Simulation summary

At the r²SCAN+D4 level, GeSb6Te2 in P-3m1, trigonal shows an enthalpy of formation of 0.0 eV per atom.

According to r²SCAN+rVV10, Cs2CuP in Cmcm, orthorhombic has an elastic shear modulus of 7 GPa and a Young's modulus of 18 GPa.

At the a search for surface states (r²SCAN) level, Mg4InPTe4 in Imm2, orthorhombic shows a calculated extension of empty surface states into the gap from the conduction band edge of 0.00 eV, a calculated in-gap extent of occupied surface states above the bulk VBM of 0.00 eV and a calculated portion of the bandgap spanned by surface states of 0.00 eV.

According to r²SCAN+rVV10, NaHTeOF6 in P1, triclinic has a total magnetic moment per atom of 0.0 μB/atom.

According to r²SCANh, Pt31GeS32 in Amm2 has a calculated band gap with SOC of 1.01 eV, a mass density of 9.96 g/cc and a formation energy ΔEcp relative to the most competing phases of 16 meV/atom.

At the r²SCAN+rVV10 level, Mg4TeSe2S in Pmm2, orthorhombic shows a total magnetic moment per atom of 0.0 μB/atom.

According to r2SCAN, Ca3Al2O6 in I4/mmm has a mass density of 3.56 g/cc, a formation energy ΔEcp relative to the most competing phases of 42 meV/atom and a cohesive energy (E_coh) of 6.02 eV per atom. When Ca3Al2O6 (phase not stated) is measured, the density is 3.038 g/cm³ (298 K, cubic).

According to G0W0@r²SCAN (with r²SCAN's spin-orbit coupling added), IrAsSe in Pca2_1, orthorhombic has a smallest direct bandgap in single-shot GW (G₀W₀) with spin–orbit effects of 2.34 eV and a calculated difference between the direct and fundamental band gaps (G0W0+SOC) of 0.63 eV.

At the r²SCAN+rVV10 level, CsCuZrSe3 in Cmcm shows a K0 of 40 GPa.

At the r2SCAN level, WMoO6 in Pc shows a total magnetic moment per atom of 0.0 μB/atom.

At the r²SCAN+rVV10 level, beta-Hg2MoO4 shows an enthalpy of formation of -1.4 eV per atom.

According to a learned potential, on a structure that the potential relaxed and DFT didn't, Hf2TaOs4In in P4/mmm, tetragonal has a MLIP-relaxed volume (no DFT relaxation) of 16.53 Å^3/atom, a MLIP formation energy (MLIP-relaxed structure, no DFT relaxation) of -0.406 eV per atom and a ΔE_MLIP vs. competing phases (MLIP-relaxed, not DFT-relaxed) of 45 meV/atom.

According to HSE06, TcIn15Al16Sb31Te in Cm, monoclinic has a calculated energy gap of 0.9 eV.

At the HSE06+D3 level, a neutral selenium-site vacancy (VSe) in LuGeSe3 in P2_1/c, monoclinic shows a change in total cell magnetization due to one vacancy of 0.00 μ_B.

At the r²SCAN+rVV10 level, TlAgCd2Se4 in Pmn2_1, orthorhombic shows a mass density of 6.20 g/cc, a formation energy ΔEcp relative to the most competing phases of 23 meV/atom and a cohesive energy (E_coh) of 2.83 eV per atom.

At the r2SCAN level, Y2Mg3Ge3O12 in I4_1/acd, tetragonal shows a total magnetic moment per atom of 0.0 μB/atom.

According to PBEsol, Zr4ON3 in Pm-3m has a K0 of 261 GPa.

At the r2SCAN level, Ga4O5 in C2/m, monoclinic shows a volume of 12 Å^3/atom.

At the r²SCAN+rVV10 level, CsAgThTe3 in Cmcm, orthorhombic shows an enthalpy of formation of -1.2 eV per atom.

At the r2SCAN level, MoGaAl in Cmcm, orthorhombic shows an elastic shear modulus of 109 GPa and a Young's modulus of 267 GPa.

According to r2SCAN, a neutral Ca vacancy in Ca6Au2Si9 in Fmmm has a change in total cell magnetization due to one vacancy of 0.00 μ_B.

According to rev-vdW-DF2, MgAsTe2Br in R-3m, rhombohedral has an enthalpy of formation of -0.6 eV per atom.

According to r2SCAN, the Nd2Ni2Al(011) surface in Immm, orthorhombic (no spin) has a vacuum work function of 2.6 eV.

According to r²SCAN+U+rVV10, YCu2O4 in C2/c, monoclinic has a K0 of 178 GPa.

At the LDA level, ScPdSn in F-43m, cubic shows an elastic shear modulus of 34 GPa and a Young's modulus of 93 GPa.

At the r2SCAN level, the (021) surface of NiPt2Si3 in Pnma (no spin) shows an E_surf of 1.4 J m⁻².

At the r2SCAN level, NaBa4Lu2ScH6O6 in P4nc, tetragonal shows a total magnetic moment per atom of 0.0 μB/atom.

At the r2SCAN level, Li2WO4 in I-42d, tetragonal shows an electron self-trapping energy of 1.17 eV, an energy of the self-trapped electron level below the conduction band edge of 2.60 eV and an energy level below the CBM of an electron self-trapped on W of 2.60 eV.

At the r2SCAN level, Na2Li2Sr2CaSi2N6 in Cm shows an elastic shear modulus of 42 GPa and a Young's modulus of 107 GPa.

At the r2SCAN level, Zr3NiN in Cmcm, orthorhombic shows a volume of 16 Å^3/atom.

According to r2SCAN, LiSc5Hf2(AsO4)8 in I-42m, tetragonal has an elastic shear modulus of 75 GPa and a Young's modulus of 195 GPa.

According to r2SCAN, the Mg2HgSn3I12(1-11) surface in P-1, triclinic has an E_surf of 0.1 J m⁻².